We ran transition-state theory on r2SCAN+rVV10 on the reaction [C6H6N]* + Hf(NO3)4 → NO3* + [C6H6N]Hf(NO3)3 at a full inhibitor layer of aniline (bound by aniline + OH* → C6H6N* + H2O; 4.2 per nm²), less one molecule per cell, on amorphous HfO2 film surface with an areal OH density of 6.7/nm² (supercell area 1.19 nm², p_gas = 10 Pa) (remark: not checked against measurements; from a constrained structure, not a true saddle; in the adsorbed product the ligand only bridges to the surface; one patch of a glass that a learned potential made; with estimated vibrations) and found that its log10 of the net rate per site in s⁻¹, ignoring competing reactions (150 °C) is -5.4, its log10 of the net rate per site in s⁻¹, ignoring competing reactions (250 °C) is -5.1 and its log10 of the net rate per site in s⁻¹, ignoring competing reactions (350 °C) is -4.9.
We ran transition-state theory on optB88-vdW//r2SCAN+rVV10 on the reaction Mo(CO)6 → Mo(CO)5* + CO* at a full inhibitor layer of pivalic acid (bound by tBuCOOH → C5H9O2* + ½ H2; 3.9 per nm²), less one molecule per cell, on bare TiN(100) (1.78 nm² cell, gas at 10 Pa) (remark: not checked against measurements; its electronic state is in doubt; with estimated vibrations) and found that its log10 of the net rate per site in s⁻¹, ignoring competing reactions (150 °C) is -29.7, its log10 of the net rate per site in s⁻¹, ignoring competing reactions (250 °C) is -24.4 and its log10 of the net rate per site in s⁻¹, ignoring competing reactions (350 °C) is -20.8.